First-principles data

monoclinic ScZr$_{4}$N$_{4}$(31$\bar{2}$) surface in C2/m | the study of adsorption in HSE06+D4 (starting from r2SCAN's structures) | hydrogen adsorption energy E$_{ads}$ at the HSE06-D4 level -0.89 eV
2H-YCuO2 in P63/mmc, (10-10) surface | the study of adsorption in HSE06+D4 (starting from r2SCAN's structures) | hydrogen adsorption energy E$_{ads}$ at the HSE06-D4 level 0.89 eV